First-principles data

Task: estimate the r2SCAN result for Y₆Pt₂S (P2₁/c, No. 14).
Answer: electrons per atom (filled shells, Y 4d) 2.0, band centre from the Fermi level (filled shells, Y 4d) -1.88 eV, electrons per atom (filled shells, Pt 5d) 9.0, band centre from the Fermi level (filled shells, Pt 5d) -3.55 eV, electrons per atom (filled shells, S 3p) 4.6 and band centre from the Fermi level (filled shells, S 3p) -5.06 eV

Q: What does r2SCAN give for TiVNi (P4/nmm, No. 129)?
A: The mean Bader charge (Ti) is 1.19 e, the mean Bader charge (V) is -0.24 e and the mean Bader charge (Ni) is -0.95 e.

Q: What does r2SCAN give for Rb₂EuP₄O₁₂ (I4̄, No. 82)?
A: The electrons per atom (filled shells, P 3p) is 0.8, the band centre from the valence band top (filled shells, P 3p) is -9.20 eV, the electrons per atom (filled shells, O 2p) is 4.6 and the band centre from the valence band top (filled shells, O 2p) is -7.56 eV.

Task: estimate the r2SCAN result for MgAg₂Al₂ (C2/m, No. 12).
Answer: formation energy -0.1 eV per atom